We ran PBEsol on the (100) facet of HfTiCSi (Pmn21) (6.1 Å thick) and found that its surface energy is 2.5 J/m².

We ran WC on the (11-20) facet of Li2TaNbO6 (R-3) (10.4 Å thick) (remark: doubtful: it includes the strain energy of another functional's geometry) and found that its surface energy is 1.2 J/m².

When the (100) facet of NaLiAl2Se4 (C2221) (9.1 Å thick) is calculated with PBEsol+D3 (remark: doubtful: it includes the strain energy of another functional's geometry), the surface energy is 1.1 J/m².

We ran SevenNet-0 (machine-learned potential) on the (11-20) facet of PdNi (R-3m) (6.6 Å thick) and found that its surface energy is 1.6 J/m².